First-principles data

Compound & Space group & System & Method & Result \\
\hline
LaY3O6 & Ia-3 & - & HSE06 & formation energy -3.65 eV/atom \\
magnesium polonide & No. 186 & - & HSE06 & computed min. direct gap 1.90 eV \\
ordered Cs2Mg0.5Zn2.5Te4 & No. 111 & - & r²SCAN with the gap of HSE06, with independent particles & k_film(248 nm) 1.52; film n at 248 nm 2.80 \\
skippenite (Bi2TeSe2) & No. 166 & - & r2SCAN & bulk modulus 23 GPa \\
Zr2Mo2GeC3 & P63/mmc & - & r2SCAN & ω_log 10.1 meV; r2SCAN London penetration depth λ_L in the clean limit 123 nm; clean-limit coherence length (r2SCAN) 3 nm; Fermi-surface variation of the superconducting energy gap Δ calculated with r2SCAN 28 %; twice the first moment of the Eliashberg function α²F(ω) in r2SCAN 1243 meV² \\
CoGe & P6/mmm & - & r2SCAN & bulk modulus 179 GPa \\
Sc3MgN4 & No. 221 & - & r2SCAN & D_calc 3.99 g/cm3; formation energy with respect to competing phases 149 meV/atom; crystal binding energy relative to isolated atoms 5.80 eV/atom; DOS at E_F 0.45 per eV per atom \\
Au2PdSi2Se6 & No. 55 & temperature: 300 & derived from AMSET without the carriers' screening of phonons (r²SCAN's bands fitted to HSE06's, with spin-orbit coupling), and from the phonons' Boltzmann equation (r²SCAN+rVV10) & peak p-type ZT at 900 K with the lattice thermal conductivity scaled from 300 K 0.64 \\